Computed values

| Crystal | System | Theory | Remark | Quadrupole coupling C_Q of ⁶⁷Zn [MHz] |
|---|---|---|---|---|
| amorphous In-Ga-Zn oxide (In:Ga:Zn = 5:1:6) | Zn atom (bonded to 4 O; 3.75 Å from the defect) at interstitial H (charge -1; as a hydroxyl; nearest metals Zn at 2.3 Å, Zn at 2.4 Å, Zn at 2.8 Å, Zn at 2.8 Å and In at 2.8 Å) | HSE06 on r2SCAN geometries | such values missed their lab check; a learned potential made the glass; it may ionize in a larger cell; metals trap two of the electrons, and in HSE06 such forms are almost never as stable as charge +1; includes a lasting rearrangement of the glass | 16.5 |